Computed values

formula, method, remark, result
Ba0.5Pb0.5Zr0.5Ge0.5O3/K0.5Na0.5Ta0.25Nb0.75O3 heterostructure on a (001) CaZrO3 substrate, a dielectric-dependent hybrid + spin-orbit coupling, this method failed a lab check: barrier for electrons, barrier height for electrons going from the first layer to the second layer -1.774 eV
PtSe2(0001) on Na3PaF8(112), r2SCAN+rVV10 with HSE06 band edges, this method failed a lab check: a barrier's change between two metals on one substrate, Schottky barrier to the conduction band 0.61 eV; Schottky barrier to the valence band 5.70 eV
ZrPd3 contact to Ge(100), DFT-r2SCAN, -, interfacial energy 0.94 J/m2
ScZn contact to GaP(100), r2SCAN with HSE06 band edges, this method failed its lab check, Schottky barrier to the conduction band 1.00 eV; Schottky barrier to the valence band 1.23 eV